the aqueous oxidation of the Ge-Si bond of GeH(OH)2-SiH3 (a cluster model of SiGe) by H2O2, 3 further explicit waters, etchant at 1 mol/L, multistep oxidation by r2SCAN-D4/SMD//B3LYP-D4 (remark: this method missed its lab check; in ωB97M-V/SMD it lies below a neighboring minimum, so is no barrier from that side) → relative free energy of TS2 at 25 °C (Ge-Si cleavage, separated reactants taken as zero) 58.3 kJ mol⁻¹
Hf-O bond cleavage in the Hf(OH)3-OZr(OH)3 cluster model of doped or mixed HfO2 by HCl in aqueous solution, 3 more waters included explicitly, 1 mol dm⁻³ etchant with its components already associated, metal first takes up the new ligand by ωB97M-V/SMD//B3LYP-D4 (remark: this method missed its lab check; includes the metal's uptake of water; the metal may hold too few waters; forms with a further bridge, which can be much lower, were left out) → relative free energy of TS2 at 25 °C (Hf-O cleavage, separated reactants taken as zero) -80.2 kJ mol⁻¹
aqueous Si-Ge scission with F⁻ as the etching species (SiH2(GeH3)-GeH3 cluster for SiGe), A-type (associative) path, +1 explicit H2O, 1 M etchant by r2SCAN-D4/SMD//B3LYP-D4 (remark: this method missed its lab check; no saddle was found, so a constrained structure stands in for it; with so few waters the separated reactants lie too high, so the etchant seems too reactive) → relative free energy of TS2 at 25 °C (Si-Ge cleavage, separated reactants taken as zero) 27.6 kJ mol⁻¹, Gibbs free energy of TS3 (Si-O bond formation) relative to the separated reactants at 25 °C 34.8 kJ mol⁻¹
hydrolysis of Si(CH3)3–NHSiH3 (a cluster mimicking SiCN) at the Si–N bond promoted by NH3(aq), 3 added explicit waters, c(etchant) = 1 mol/L, along the associative path by PBE0-D3(BJ)/SMD//B3LYP-D4 (remark: this method missed its lab check; in ωB97M-V/SMD it lies below a neighboring minimum, so is no barrier from that side) → relative Gibbs energy of TS2 (Si-N cleavage and H transfer, 25 °C, separated reactants = 0) 101.7 kJ mol⁻¹